r²SCAN with HSE06 band edges run on ErPO4 in I41/amd, N on O's site, in the growth that favours it most finished: midgap formation energy = 1.23 eV
r²SCAN+SOC run on ZrNi5Pt6 in No. 65 finished: orbital magnetic moment of zirconium with spins along the a axis = -0.009 μB, orbital moment per Zr atom (M ∥ c) = -0.014 μB
r²SCAN+SOC run on HgAu2F8 in No. 124 finished: undoped a-axis Seebeck coefficient at 900 K = -548 uV/K, intrinsic S_cc(900 K) = -1119 uV/K
r²SCAN+SOC run on MnGa2S4 in No. 121 finished: orbital moment μ_L of Mn with magnetisation parallel to [110] = 0.006 μB, orbital moment μ_L of Mn with magnetisation parallel to [1 −1 0] = 0.006 μB